Formula, System, Method, Result
an isolated pair of neutral C and Al atoms, lowest electronic state found, scalar-relativistic r2SCAN, highest occupied orbital energy (0.7 Å apart) -6.74 eV; highest occupied orbital energy (0.8 Å apart) -6.72 eV; highest occupied orbital energy (0.9 Å apart) -6.77 eV; highest occupied orbital energy (1 Å apart) -6.89 eV; highest occupied orbital energy (1.1 Å apart) -6.47 eV; highest occupied orbital energy (1.2 Å apart) -6.00 eV
pair of neutral Fe and Rh atoms in vacuum, lowest-energy electronic state found, scalar-relativistic r2SCAN, highest occupied orbital energy (0.6 Å apart) -3.67 eV; highest occupied orbital energy (0.7 Å apart) -4.31 eV; highest occupied orbital energy (0.8 Å apart) -4.41 eV; highest occupied orbital energy (0.9 Å apart) -4.47 eV; highest occupied orbital energy (1 Å apart) -3.55 eV; highest occupied orbital energy (1.1 Å apart) -3.69 eV
pair of neutral Rb and Ir atoms in vacuum, lowest-energy electronic state found, scalar-relativistic r2SCAN, highest occupied orbital energy (0.8 Å apart) -3.95 eV; highest occupied orbital energy (0.9 Å apart) -5.27 eV; highest occupied orbital energy (1 Å apart) -6.32 eV; highest occupied orbital energy (1.1 Å apart) -5.96 eV; highest occupied orbital energy (1.2 Å apart) -5.70 eV; highest occupied orbital energy (1.3 Å apart) -5.50 eV
pair of neutral Ir and Hg atoms in vacuum, lowest-energy electronic state found, scalar-relativistic r2SCAN, highest occupied orbital energy (1 Å apart) -5.89 eV; highest occupied orbital energy (1.1 Å apart) -5.40 eV; highest occupied orbital energy (1.2 Å apart) -5.07 eV; highest occupied orbital energy (1.3 Å apart) -4.65 eV; highest occupied orbital energy (1.4 Å apart) -4.62 eV; highest occupied orbital energy (1.5 Å apart) -4.74 eV
an isolated pair of neutral N and As atoms, lowest electronic state found, scalar-relativistic r2SCAN, highest occupied orbital energy (0.4 Å apart) -2.90 eV; highest occupied orbital energy (0.45 Å apart) -2.85 eV; highest occupied orbital energy (0.5 Å apart) -2.92 eV; highest occupied orbital energy (0.6 Å apart) -2.43 eV; highest occupied orbital energy (0.7 Å apart) -2.68 eV; highest occupied orbital energy (0.8 Å apart) -2.84 eV
an isolated pair of neutral K and Ir atoms, lowest electronic state found, scalar-relativistic r2SCAN, highest occupied orbital energy (0.3 Å apart) -4.10 eV; highest occupied orbital energy (0.35 Å apart) -4.05 eV; highest occupied orbital energy (0.4 Å apart) -3.77 eV; highest occupied orbital energy (0.45 Å apart) -3.56 eV; highest occupied orbital energy (0.5 Å apart) -3.42 eV; highest occupied orbital energy (0.6 Å apart) -3.39 eV
pair of neutral Br and Pd atoms in vacuum, lowest-energy electronic state found, scalar-relativistic r2SCAN, highest occupied orbital energy (0.3 Å apart) -3.04 eV; highest occupied orbital energy (0.35 Å apart) -2.18 eV; highest occupied orbital energy (0.4 Å apart) -3.85 eV; highest occupied orbital energy (0.45 Å apart) -2.18 eV; highest occupied orbital energy (0.5 Å apart) -2.25 eV; highest occupied orbital energy (0.6 Å apart) -2.57 eV
pair of neutral S and Pd atoms in vacuum, lowest-energy electronic state found, scalar-relativistic r2SCAN, highest occupied orbital energy (1.2 Å apart) -5.27 eV; highest occupied orbital energy (1.3 Å apart) -5.43 eV; highest occupied orbital energy (1.4 Å apart) -5.52 eV; highest occupied orbital energy (1.5 Å apart) -5.57 eV; highest occupied orbital energy (1.6 Å apart) -5.59 eV; highest occupied orbital energy (1.8 Å apart) -5.58 eV
pair of neutral Co and Tc atoms in vacuum, lowest-energy electronic state found, scalar-relativistic r2SCAN, highest occupied orbital energy (0.6 Å apart) -4.61 eV; highest occupied orbital energy (0.7 Å apart) -4.31 eV; highest occupied orbital energy (0.8 Å apart) -4.37 eV; highest occupied orbital energy (0.9 Å apart) -4.46 eV; highest occupied orbital energy (1 Å apart) -3.64 eV; highest occupied orbital energy (1.1 Å apart) -3.57 eV
an isolated pair of neutral Si and Ag atoms, lowest electronic state found, scalar-relativistic r2SCAN, highest occupied orbital energy (1.1 Å apart) -5.32 eV; highest occupied orbital energy (1.2 Å apart) -5.10 eV; highest occupied orbital energy (1.3 Å apart) -4.96 eV; highest occupied orbital energy (1.4 Å apart) -4.87 eV; highest occupied orbital energy (1.5 Å apart) -4.80 eV; highest occupied orbital energy (1.6 Å apart) -4.66 eV
pair of neutral Se and Ir atoms in vacuum, lowest-energy electronic state found, scalar-relativistic r2SCAN, highest occupied orbital energy (1.4 Å apart) -4.32 eV; highest occupied orbital energy (1.5 Å apart) -4.42 eV; highest occupied orbital energy (1.6 Å apart) -4.58 eV; highest occupied orbital energy (1.8 Å apart) -4.99 eV; highest occupied orbital energy (2 Å apart) -5.75 eV
pair of neutral Y and Sb atoms in vacuum, lowest-energy electronic state found, scalar-relativistic r2SCAN, highest occupied orbital energy (2.2 Å apart) -4.16 eV; highest occupied orbital energy (2.4 Å apart) -4.41 eV
pair of neutral Xe and Re atoms in vacuum, lowest-energy electronic state found, scalar-relativistic r2SCAN, highest occupied orbital energy (1.5 Å apart) -4.68 eV; highest occupied orbital energy (1.6 Å apart) -4.16 eV; highest occupied orbital energy (1.8 Å apart) -3.51 eV; highest occupied orbital energy (2 Å apart) -3.52 eV; highest occupied orbital energy (2.2 Å apart) -3.91 eV; highest occupied orbital energy (2.4 Å apart) -4.22 eV
pair of neutral K and Pb atoms in vacuum, lowest-energy electronic state found, scalar-relativistic r2SCAN, highest occupied orbital energy (0.3 Å apart) -3.73 eV; highest occupied orbital energy (0.35 Å apart) -3.64 eV; highest occupied orbital energy (0.4 Å apart) -2.85 eV; highest occupied orbital energy (0.45 Å apart) -2.12 eV; highest occupied orbital energy (0.5 Å apart) -2.96 eV; highest occupied orbital energy (0.6 Å apart) -3.59 eV
pair of neutral Y and Pt atoms in vacuum, lowest-energy electronic state found, scalar-relativistic r2SCAN, highest occupied orbital energy (0.35 Å apart) -4.88 eV; highest occupied orbital energy (0.4 Å apart) -2.99 eV; highest occupied orbital energy (0.45 Å apart) -2.35 eV; highest occupied orbital energy (0.5 Å apart) -2.45 eV; highest occupied orbital energy (0.6 Å apart) -3.39 eV; highest occupied orbital energy (0.7 Å apart) -3.16 eV
pair of neutral Li and Au atoms in vacuum, lowest-energy electronic state found, scalar-relativistic r2SCAN, highest occupied orbital energy (0.4 Å apart) -3.81 eV; highest occupied orbital energy (0.45 Å apart) -3.88 eV; highest occupied orbital energy (0.5 Å apart) -3.91 eV; highest occupied orbital energy (0.6 Å apart) -3.95 eV; highest occupied orbital energy (0.7 Å apart) -3.94 eV; highest occupied orbital energy (0.8 Å apart) -3.87 eV